| Crystal | Space group | Method | Formation energy from the elements [eV atom⁻¹] |
|---|---|---|---|
| Ti4C3Pb | No. 166 | PET-OMAD-S (machine-learned potential) | -0.8 |
| Ti4VC2N3 | No. 160 | RPA@r2SCAN | -1.3 |